Computed values

rhombohedral ordered Sn0.25Si0.75 (R3m, no. 160) / DFT-r2SCAN / frequency of the lowest Γ-point optical mode (negative values denote imaginary frequencies) 83.23 cm-1
trigonal F6FeLiPt (P-31c, no. 163) / PBE+U / average volume per atom 12 Å³ per atom
trigonal GeO4Zn3 (P3m1, no. 156) / DFT (LDA) (remark: doubtful: it includes the strain energy of another functional's geometry) / formation energy per atom -1.5 eV/atom
B2NP (P-6m2) / r2SCAN+D3(BJ) / electron effective mass 0.12 m0
trigonal Co2Mn (P-3m1, no. 164), +2% [1-100] uniaxial strain, lateral dimensions fixed / PET-OMat-S (machine-learned potential) / elastic strain energy 4.219 meV per atom / uniaxial stress (tension positive) 5.425 GPa
monoclinic ordered Si0.25Ge0.75O2 (C2, no. 5), +3% [100] uniaxial strain, lateral dimensions fixed / DFT-PBEsol / elastic strain energy 1.601 meV per atom / uniaxial stress (tension positive) 1.177 GPa
WC-type MoN / MS2 / density of states within about 0.2 eV of the Fermi energy 0.539 states/eV per atom / ⟨vF⟩ 6.438 10⁵ m/s
monoclinic AsGaS2Se2 (Pm, no. 6) / DFT (LDA) / density of states within about 0.2 eV of the Fermi energy 0.512 states/eV per atom
monoclinic ordered In0.375Ga0.625N (Pm, no. 6), (001) biaxial strain, ε = +1% / PW91 / average volume per atom 14 Å³ per atom
rhombohedral N5NbTi4 (R-3m, no. 166), +1.5% [11-20] uniaxial strain / DFT-PBE / lattice parameter c 37.17 Å / ρ 5.946 g/cc / nearest-neighbor distance averaged over all atoms 2.126 Å / shortest Ti–neighbor distance in the first coordination shell 2.111 Å / largest Ti–ligand distance in the first coordination shell 2.144 Å / average transverse strain -0.379 %
monoclinic GeSi3TaZr3 (Pm, no. 6) / PET-MAD-S 1.6 (machine-learned potential) (remark: without LO-TO splitting) / highest optical phonon frequency at Γ 414 cm-1
hexagonal CdSe3Zn2 (P63mc, no. 186), same cell size and shape as CdZn2S3 / DFT-PBEsol / nearest-neighbor distance averaged over all atoms 2.359 Å / mean Se-site bond distance (CN = 4) 2.392 Å
trigonal BN2Sc (P3m1, no. 156) / PBE0 / calculated direct gap Eg,dir 4.046 eV
cubic NaOsS6Sr2 (Fm-3m, no. 225), at 1.5 GPa / MACE-MPA-0 (machine-learned potential) / average volume per atom 23 Å³ per atom
tetragonal Au4Cr (I4/m, no. 87), AFM, alternating (001) planes / DFT-PBEsol (remark: doubtful: it includes the strain energy of another functional's geometry) / energy difference ΔE relative to the ferromagnetically initialised solution -123.1 meV per Cr atom
GeSi5N8 (Pm), -3% biaxial strain in the (010) plane, other dimensions held / PET-OMAD-S (machine-learned potential) / elastic strain energy 35.01 meV per atom / half-trace of the in-plane stress tensor (compression negative) -18.14 GPa
orthorhombic ordered Hf0.25Zr0.75O2 (C222, no. 21), +3% equibiaxial strain in (100), other strain components zero / DFT (LDA) / calculated bandgap energy 3.8 eV
orthorhombic Cd2MgSe4Zn (Amm2, no. 38), -3.6% [100] uniaxial strain / DFT-r2SCAN / calculated bandgap energy 1.5 eV
2H-CSi (P63mc, no. 186), initialized in the wurtzite phase / DFT-r2SCAN / calculated bandgap energy 2.7 eV [lab value: band gap = 3.2 eV (2H)]
In2Al2As3P (Pm) / PET-MAD-S 1.6 (machine-learned potential) / Debye temperature from elastic constants 313.0 K
tetragonal Al2LaO6Y (I-42m, no. 121) / DFT-HSE06 / calculated direct gap Eg,dir 5.195 eV
LiNbO3-type ZnSnO3 (R3c), +1% uniaxial strain along [11-20] / DFT-PBEsol / harmonic mean of the directional hole effective masses 2.342 m0 / elastic strain energy 0.718 meV per atom / uniaxial stress (tension positive) 2.211 GPa
cubic perovskite O3SnSr, +2% [001] uniaxial strain / DFT-PBE / ρ 6.005 g/cc / nearest-neighbor distance averaged over all atoms 2.227 Å / shortest Sn–neighbor distance in the first coordination shell 2.047 Å / largest Sn–ligand distance in the first coordination shell 2.097 Å / average transverse strain -0.413 % [lab value: unstrained O3SnSr (perovskite, Pnma): density = 6.434 g/cm³ (from unit-cell volume)]
orthorhombic ordered Hf0.8Ti0.2B (Immm, no. 71), same cell size and shape as Hf4TiC5 / DFT-r2SCAN / nearest-neighbor distance averaged over all atoms 2.265 Å / mean B-site bond distance (CN = 6) 2.292 Å